Formula  Symmetry  Method  Result
Ruddlesden–Popper O10Ru3Sr4  Cmce  r²SCAN  distance between the nearest ruthenium and oxygen atoms 1.97 angstrom; distance between the nearest strontium and oxygen atoms 2.46 angstrom
orthorhombic ordered Cd0.25Zn0.75Se  Amm2  r2SCAN+rVV10  distance between the nearest zinc and selenium atoms 2.43 angstrom; distance between the nearest cadmium and selenium atoms 2.59 angstrom
Chevrel-phase Mo3Te4  -  r²SCAN  shortest Mo–Mo bond length 2.67 angstrom; distance between the nearest molybdenum and tellurium atoms 2.74 angstrom
Sr4Sn4O11  P1  r²SCAN  distance between the nearest tin and oxygen atoms 2.00 angstrom; distance between the nearest strontium and oxygen atoms 2.46 angstrom
monoclinic Se4V  C2/c  r2SCAN+rVV10  shortest Se–Se bond length 2.30 angstrom; distance between the nearest vanadium and selenium atoms 2.53 angstrom
monoclinic AsS5Sc5  C2/m  r²SCAN  distance between the nearest scandium and sulfur atoms 2.55 angstrom; distance between the nearest scandium and arsenic atoms 2.63 angstrom
tetragonal HgLiO4P  P-421m  r²SCAN  distance between the nearest phosphorus and oxygen atoms 1.54 angstrom; distance between the nearest lithium and oxygen atoms 1.97 angstrom; distance between the nearest mercury and oxygen atoms 2.07 angstrom
Ba2LaBiO6  Pn-3  r²SCAN  distance between the nearest bismuth and oxygen atoms 2.11 angstrom; distance between the nearest lanthanum and oxygen atoms 2.36 angstrom; distance between the nearest barium and oxygen atoms 2.78 angstrom